We ran HSE06-D3(BJ)//r²SCAN+rVV10 on a neutral As atom on Si's site in H-passivated Si(001)-(2×1) with −3.0% biaxial in-plane strain (2.22 nm² surface cell) (remark: r2SCAN+rVV10 missed its lab check; its electronic state is in doubt) and found that its segregation energy from the ninth atomic layer to the top atomic layer (negative if favourable) is 0.47 eV, its segregation energy from the ninth atomic layer to the second atomic layer (negative if favourable) is 0.08 eV, its segregation energy from the ninth atomic layer to the third atomic layer (between the dimer rows) (negative if favourable) is 0.22 eV, its segregation energy from the ninth atomic layer to the third atomic layer (under a dimer row) (negative if favourable) is 0.00 eV, its segregation energy from the ninth atomic layer to the fourth atomic layer (between the dimer rows) (negative if favourable) is 0.11 eV and its segregation energy from the ninth atomic layer to the fourth atomic layer (under a dimer row) (negative if favourable) is 0.00 eV.
We ran RPBE//r²SCAN+rVV10 on a neutral Al atom on Ge's site in bare Ge(001)-2×1 surface (1.28 nm² surface cell) (remark: r2SCAN+rVV10 missed its lab check; may include the trapping of the dopant's carrier) and found that its segregation energy from the ninth atomic layer to the top atomic layer (negative if favourable) is 0.20 eV, its segregation energy from the ninth atomic layer to the second atomic layer (negative if favourable) is 0.46 eV, its segregation energy from the ninth atomic layer to the third atomic layer (between the dimer rows) (negative if favourable) is -0.15 eV, its segregation energy from the ninth atomic layer to the third atomic layer (under a dimer row) (negative if favourable) is -0.08 eV, its segregation energy from the ninth atomic layer to the fourth atomic layer (between the dimer rows) (negative if favourable) is -0.08 eV and its segregation energy from the ninth atomic layer to the fourth atomic layer (under a dimer row) (negative if favourable) is 0.03 eV.
We ran rev-vdW-DF2//r²SCAN+rVV10 on a neutral Sn atom on Si's site in chlorine-passivated silicon (001) surface with 2×1 periodicity (2.36 nm² surface cell) (remark: r2SCAN+rVV10 missed its lab check) and found that its segregation energy from the ninth atomic layer to the top atomic layer (negative if favourable) is -0.12 eV, its segregation energy from the ninth atomic layer to the second atomic layer (negative if favourable) is -0.12 eV, its segregation energy from the ninth atomic layer to the third atomic layer (between the dimer rows) (negative if favourable) is -0.21 eV, its segregation energy from the ninth atomic layer to the third atomic layer (under a dimer row) (negative if favourable) is 0.03 eV, its segregation energy from the ninth atomic layer to the fourth atomic layer (between the dimer rows) (negative if favourable) is -0.18 eV and its segregation energy from the ninth atomic layer to the fourth atomic layer (under a dimer row) (negative if favourable) is 0.12 eV.
We ran HSE06-D3(BJ)//r²SCAN+rVV10 on a neutral As atom on Ge's site in chlorine-passivated germanium (001) surface with 2×1 periodicity (1.28 nm² surface cell) (remark: r2SCAN+rVV10 missed its lab check; its electronic state is in doubt) and found that its segregation energy from the ninth atomic layer to the top atomic layer (negative if favourable) is 0.39 eV, its segregation energy from the ninth atomic layer to the second atomic layer (negative if favourable) is -0.19 eV, its segregation energy from the ninth atomic layer to the third atomic layer (between the dimer rows) (negative if favourable) is 0.01 eV, its segregation energy from the ninth atomic layer to the third atomic layer (under a dimer row) (negative if favourable) is -0.14 eV, its segregation energy from the ninth atomic layer to the fourth atomic layer (between the dimer rows) (negative if favourable) is -0.01 eV and its segregation energy from the ninth atomic layer to the fourth atomic layer (under a dimer row) (negative if favourable) is -0.09 eV.
We ran rev-vdW-DF2//r²SCAN+rVV10 on a neutral Ga atom on Si's site in clean Si(001)-2x1 with its in-plane lattice constant changed by −1.5% (2.29 nm² surface cell) (remark: r2SCAN+rVV10 missed its lab check; may include the trapping of the dopant's carrier) and found that its segregation energy from the ninth atomic layer to the top atomic layer (negative if favourable) is -0.96 eV, its segregation energy from the ninth atomic layer to the second atomic layer (negative if favourable) is -0.38 eV, its segregation energy from the ninth atomic layer to the third atomic layer (between the dimer rows) (negative if favourable) is -0.21 eV, its segregation energy from the ninth atomic layer to the third atomic layer (under a dimer row) (negative if favourable) is -0.43 eV and its segregation energy from the ninth atomic layer to the sixth atomic layer (negative if favourable) is -0.02 eV.
We ran RPBE//r²SCAN+rVV10 on a neutral Ge atom on Si's site in bromine-passivated silicon (001) surface with 2×1 periodicity (2.36 nm² surface cell) (remark: r2SCAN+rVV10 missed its lab check) and found that its segregation energy from the ninth atomic layer to the top atomic layer (negative if favourable) is 0.15 eV, its segregation energy from the ninth atomic layer to the second atomic layer (negative if favourable) is -0.02 eV, its segregation energy from the ninth atomic layer to the third atomic layer (between the dimer rows) (negative if favourable) is -0.03 eV, its segregation energy from the ninth atomic layer to the third atomic layer (under a dimer row) (negative if favourable) is 0.02 eV, its segregation energy from the ninth atomic layer to the fourth atomic layer (between the dimer rows) (negative if favourable) is -0.04 eV and its segregation energy from the ninth atomic layer to the fourth atomic layer (under a dimer row) (negative if favourable) is 0.04 eV.
We ran HSE06-D3(BJ)//r²SCAN+rVV10 on a neutral P atom on Si's site in H-covered Si(001)-2×1, strained by −1.5% in its plane (2.29 nm² cell) (remark: r2SCAN+rVV10 missed its lab check; its electronic state is in doubt) and found that its segregation energy from the ninth atomic layer to the top atomic layer (negative if favourable) is 0.24 eV, its segregation energy from the ninth atomic layer to the second atomic layer (negative if favourable) is 0.00 eV, its segregation energy from the ninth atomic layer to the third atomic layer (between the dimer rows) (negative if favourable) is 0.29 eV, its segregation energy from the ninth atomic layer to the third atomic layer (under a dimer row) (negative if favourable) is -0.12 eV, its segregation energy from the ninth atomic layer to the fourth atomic layer (between the dimer rows) (negative if favourable) is 0.18 eV and its segregation energy from the ninth atomic layer to the fourth atomic layer (under a dimer row) (negative if favourable) is -0.09 eV.
When a neutral Sb atom on Si's site in H/Si(001)-(2×1) surface subjected to −1.5% in-plane biaxial strain (2.29 nm² supercell) is calculated with r²SCAN+rVV10 (remark: this method missed its lab check; a state is metallic, and so sensitive to the k-mesh), the segregation energy from the ninth atomic layer to the top atomic layer (negative if favourable) is 0.34 eV, the segregation energy from the ninth atomic layer to the second atomic layer (negative if favourable) is -0.01 eV, the segregation energy from the ninth atomic layer to the third atomic layer (between the dimer rows) (negative if favourable) is -0.02 eV, the segregation energy from the ninth atomic layer to the third atomic layer (under a dimer row) (negative if favourable) is 0.10 eV, the segregation energy from the ninth atomic layer to the fourth atomic layer (between the dimer rows) (negative if favourable) is -0.07 eV and the segregation energy from the ninth atomic layer to the fourth atomic layer (under a dimer row) (negative if favourable) is 0.14 eV.
We ran RPBE//r²SCAN+rVV10 on a neutral C atom on Si's site in bromine-passivated silicon (001) surface with 2×1 periodicity (2.36 nm² surface cell) (remark: r2SCAN+rVV10 missed its lab check) and found that its segregation energy from the ninth atomic layer to the top atomic layer (negative if favourable) is 0.57 eV, its segregation energy from the ninth atomic layer to the second atomic layer (negative if favourable) is -0.43 eV, its segregation energy from the ninth atomic layer to the third atomic layer (between the dimer rows) (negative if favourable) is 0.39 eV, its segregation energy from the ninth atomic layer to the third atomic layer (under a dimer row) (negative if favourable) is -0.39 eV, its segregation energy from the ninth atomic layer to the fourth atomic layer (between the dimer rows) (negative if favourable) is 0.25 eV and its segregation energy from the ninth atomic layer to the fourth atomic layer (under a dimer row) (negative if favourable) is -0.38 eV.
We ran r²SCAN+rVV10 on a neutral P atom on Si's site in H-covered 3C-SiC(001)-2×1 (1.52 nm² surface cell) (remark: this method missed its lab check; a carrier lies partly on the slab's underside) and found that its segregation energy from the ninth atomic layer to the top atomic layer (negative if favourable) is -0.37 eV, its segregation energy from the ninth atomic layer to the third atomic layer (between the dimer rows) (negative if favourable) is 0.12 eV, its segregation energy from the ninth atomic layer to the third atomic layer (under a dimer row) (negative if favourable) is 0.08 eV and its segregation energy from the ninth atomic layer to the top atomic layer, with that site's H gone to the gas as ½ H2 (negative if favourable) is -1.31 eV.
We ran RPBE//r²SCAN+rVV10 on a neutral Te atom on Si's site in hydrogen-passivated silicon (001) surface with 2×1 periodicity (2.36 nm² surface cell) (remark: r2SCAN+rVV10 missed its lab check) and found that its segregation energy from the ninth atomic layer to the top atomic layer (negative if favourable) is -0.80 eV, its segregation energy from the ninth atomic layer to the second atomic layer (negative if favourable) is -0.38 eV, its segregation energy from the ninth atomic layer to the third atomic layer (between the dimer rows) (negative if favourable) is -0.07 eV, its segregation energy from the ninth atomic layer to the fourth atomic layer (between the dimer rows) (negative if favourable) is -0.11 eV, its segregation energy from the ninth atomic layer to the fourth atomic layer (under a dimer row) (negative if favourable) is 0.20 eV and its segregation energy from the ninth atomic layer to the sixth atomic layer (negative if favourable) is 0.01 eV.
When a neutral P atom on Ge's site in bare Ge(001)-2×1 surface (1.28 nm² surface cell) is calculated with RPBE//r²SCAN+rVV10 (remark: r2SCAN+rVV10 missed its lab check), the segregation energy from the ninth atomic layer to the top atomic layer (negative if favourable) is -0.60 eV, the segregation energy from the ninth atomic layer to the second atomic layer (negative if favourable) is -0.49 eV, the segregation energy from the ninth atomic layer to the third atomic layer (between the dimer rows) (negative if favourable) is -0.11 eV, the segregation energy from the ninth atomic layer to the third atomic layer (under a dimer row) (negative if favourable) is -0.56 eV, the segregation energy from the ninth atomic layer to the fourth atomic layer (between the dimer rows) (negative if favourable) is -0.12 eV and the segregation energy from the ninth atomic layer to the fourth atomic layer (under a dimer row) (negative if favourable) is -0.44 eV.